Task: estimate the HISS result for a Pd2SnSe3(0001) slab in P-3m1 (film 5.0 angstroms in thickness).
Answer: work function 4.23 eV

Task: estimate the vdW-DF-cx result for the (100) surface of W2Al5 in P4/mbm (18.2 Å film).
Answer: work function 4.33 eV

Q: What does PBEsol give for a CoCuSn4(11-20) slab in R-3m (film 8.8 angstroms in thickness)?
A: The work function is 4.33 eV.

Task: estimate the HISS result for a CaNiSb2(100) slab in P4/nmm (film 10.8 angstroms in thickness).
Answer: work function 4.31 eV